Calculated properties

1. wurtzite aluminum nitride [P63mc, #186], substitutional antimony on the nitrogen site, charge +3, spin 3/2, about C3v symmetry, nucleus: Al with 4 N at 1.87 to 1.98 Å, 1 Sb at 2.54 Å and 3 Al at 2.55 Å, 2.54 Å from the atom with the most spin: DD-PBE0 on HSE06 geometries (remark: the ground state is unsure) quadrupole coupling eQVzz/h of ²⁷Al 8.39 MHz, net spin on the atom (in its Voronoi cell) 0.042 electrons
2. α-Al2O3 [R-3c], interstitial Pt, charge +1, spin 1/2, about C1 symmetry, nucleus: Al with 4 O at 1.75 to 1.95 Å and 1 Pt at 2.19 Å, 2.19 Å from the atom with the most spin: PBEsol on HSE06 geometries quadrupole coupling eQVzz/h of ²⁷Al -13.5 MHz, net spin on the atom (in its Voronoi cell) -0.010 electrons